Simulation summary

rutile MgF2 (space group P42/mnm), interstitial Ni; r2SCAN meta-GGA; nickel Bader net charge at a total defect charge of +2 1.40 e; nickel Bader net charge at a total defect charge of +1 0.74 e; nickel Bader net charge at a total defect charge of 0 0.05 e; nickel Bader net charge at a total defect charge of -1 -0.54 e; nickel Bader net charge at a total defect charge of -2 -1.28 e
GaAl3P4 (space group P-43m), Ni on Al's site, an ordered alloy; r2SCAN meta-GGA; nickel Bader net charge at a total defect charge of 0 0.47 e; nickel Bader net charge at a total defect charge of -1 0.46 e; nickel Bader net charge at a total defect charge of -2 0.27 e
zinc-blende InAs (space group F-43m), interstitial Ni; r2SCAN+rVV10; nickel Bader net charge at a total defect charge of +1 0.14 e